Simulation summary

We ran PET-OMat-S+D3(BJ) (machine-learned potential) on Se (No. 152) (-1.5% biaxial strain parallel to (0001)) and found that its ΔE vs. the undeformed cell is 1.163 meV per atom and its average in-plane stress (tensile positive) is -0.478 GPa.
When CuPt-ordered Ga2PAs ([11-20] axis strained uniaxially by -1%) is calculated with DFT (PBE), the ΔE vs. the undeformed cell is 0.887 meV per atom and the uniaxial normal stress (compression negative) is -1.200 GPa.